{"compound": "MoTi2Al", "space_group": "Fm-3m", "method": "r2SCAN+rVV10", "formation energy from the elements [eV/atom]": -0.4}
{"compound": "SnSiGe2", "space_group": "P3m1", "method": "PBE", "formation energy from the elements [eV/atom]": 0.1}
{"compound": "Hf2TaCN2", "space_group": "Pm", "method": "PBE", "remark": "doubtful: it includes the strain energy of another functional's geometry", "formation energy from the elements [eV/atom]": -1.3}
{"compound": "IrCo2PdSi8", "space_group": "P4/mmm", "method": "MACE-MPA-0 (machine-learned potential)", "formation energy from the elements [eV/atom]": -0.4}
{"compound": "Ag3CdNiSe4", "space_group": "P-43m", "method": "PBE", "formation energy from the elements [eV/atom]": -0.1}
{"compound": "Mn2Mo", "space_group": "P6_3/mmc", "method": "RPBE", "remark": "doubtful: it includes the strain energy of another functional's geometry", "formation energy from the elements [eV/atom]": 0.0}
{"compound": "MoSb2", "space_group": "Pnnm", "method": "LAK", "remark": "doubtful: it includes the strain energy of another functional's geometry", "formation energy from the elements [eV/atom]": 0.3}
{"compound": "Na2MoO4", "space_group": "Fd-3m", "method": "PBE", "formation energy from the elements [eV/atom]": -2.1, "experimental value": "formation enthalpy = -1465 kJ/mol (298 K)"}